{"compound": "metal-ferroelectric-metal stack of (001)-oriented Pca2_1 HfO₂ and Si-terminated MoSi₂(001) at zero bias", "system": "8 cation planes thick, tetragonal MoSi2 strained to fit the film, abrupt single-domain model, polarization counted from cubic fluorite", "method": "r2SCAN+rVV10", "remark": "not checked against measurements", "out-of-plane electric field in the film (negative when opposite to the polarization) [MV/cm]": 5.5}
{"compound": "amorphous Ga-Zn-O with Ga:Zn = 5:1", "system": "O atom (neighbours Ga at 1.85 Å (which has 4 O), Ga at 1.94 Å (5 O), Zn at 2.08 Å (4 O); 2.45 Å from the defect) at interstitial H (charge -1; as H on metal; nearest metals Ga at 1.6 Å, Zn at 1.9 Å, Ga at 3.0 Å, Ga at 3.2 Å and Ga at 3.2 Å)", "method": "LAK ΔSCF on r2SCAN geometries", "remark": "not checked against measurements; a learned potential made the glass; usually not the lowest form at this charge; without the cell's charged background, about 0.2 eV higher per unit of positive charge", "O 1s core-level shift (CLS) from the mean O binding energy in the pristine film [eV]": -0.67}